Simulation summary

SrP3 (C2/m)
functional: HSE
calculated lowest direct bandgap: 0.96 eV

NbZr3C4 (R-3m)
functional: anisotropic Eliashberg theory in PBEsol
superconducting transition temperature from anisotropic Eliashberg theory: 2.7 K

GaMg2AgTe4 (I-4)
functional: HSE
magnetization M: 0.0 Bohr magnetons per atom

Li3Ca2SbO6 (C2/m)
functional: r²SCAN
average volume per atom: 12 Å³/atom

BeHgS2 (I-42d)
functional: AMSET without the carriers' screening of phonons (r2SCAN's bands fitted to HSE06's, with spin-orbit coupling)
electron mobility at 900 K (AMSET): 19 cm2/V·s
AMSET-calculated power factor (PF) at 900 K, maximised over electron concentration: 3.0 μW/(cm K²)
n-type Seebeck coefficient S (10¹⁹ cm⁻³, 900 K, AMSET): -272 μV/K
maximum n-type thermoelectric figure of merit at 900 K for an assumed κL: 0.22
second-best-axis μn at 900 K computed with AMSET: 20 cm2/V·s
1/τ_POP (electrons, pure crystal, 900 K): 292.9 per ps

Sr5Ge2N6 (C2/c)
functional: TASK
calculated E_gap: 3.1 eV

AuPd7As2 (I4/mmm)
functional: r²SCAN
calculated E_gap: 0.0 eV

InSc3S6 (R3)
functional: r²SCAN
aa component of the lattice thermal conductivity tensor at 300 K (BTE with r2SCAN force constants): 2.75 W/m-K
BTE-calculated b-direction phonon thermal conductivity κph at 300 K in r2SCAN: 2.75 W/m-K
r2SCAN BTE lattice thermal conductivity along c at 300 K: 3.15 W/m-K
phonon mean free path at which the normalized cumulative κL reaches 0.5 (BTE with r2SCAN, T = 300 K): 47.7 nm
isotope-pure κph at T = 300 K, averaged over directions (BTE, r2SCAN): 2.89 W/m-K
four-phonon scattering fraction for heat-carrying modes at 300 K from the Boltzmann transport equation with r2SCAN: 5.7 %

Sc2GeSe4 (C2/m)
functional: r2SCAN+rVV10
magnetization M: 0.0 Bohr magnetons per atom

V4Cu2CaBa4F28 (C2)
functional: r2SCAN+U
shear modulus G: 13 GPa
elastic modulus: 35 GPa

Y6PtS5 (C2/m)
functional: r²SCAN
average volume per atom: 22 Å³/atom

Ca2Pd2Cu (Immm)
functional: r²SCAN
magnetization M: 0.0 Bohr magnetons per atom

yttrium platinum borocarbide (I4/mmm)
functional: r²SCAN
magnetization M: 0.0 Bohr magnetons per atom

SnK3Te3 (P21/c)
functional: HSE
calculated lowest direct bandgap: 2.07 eV

BiSbTe3 (R3m)
functional: r2SCAN+rVV10 with the gap of HSE06, with independent particles
imaginary part of the film's refractive index at 193 nm: 1.12
193 nm refractive index (RI) of the film: 1.20

rubidium hexafluoroantimonate (R-3)
functional: r2SCAN+rVV10
average volume per atom: 15 Å³/atom

Nb2CS MAX phase (P63/mmc)
functional: r²SCAN
width of the hyperbolic energy window: 0.00 eV
CIELAB chroma C*ab: 22
CIELAB lightness: 82.4
a*: 1
color coordinate b*: 22
lowest of the three principal plasma energies: 2.83 eV

Zn3Au2La (P6/mmm)
functional: r²SCAN
magnetization M: 0.0 Bohr magnetons per atom

Mn2HgCuO6 (P-1)
functional: r2SCAN+U
compression modulus: 159 GPa

Ba9Ge4O (I4/m)
functional: r²SCAN
shear modulus G: 15 GPa
elastic modulus: 39 GPa

VTaO4 (I41md)
functional: r2SCAN+U
magnetization M: 0.3 Bohr magnetons per atom

CdI2-type iridium ditelluride
functional: r2SCAN+D4
shear modulus G: 26 GPa
elastic modulus: 69 GPa

GaCdSbTe (R3m), gap: HSE06, wavelength: 589, thickness: 500
functional: an independent-particle absorption spectrum (r2SCAN, shifted to HSE06's gap)
calculated energy of the absorption threshold above the fundamental gap: 0.07 eV
n at 589 nm: 3.82
birefringence (λ = 589 nm): 0.221

NpPd7 (Fm-3m)
functional: GGA-PBEsol
magnetization M: 0.3 Bohr magnetons per atom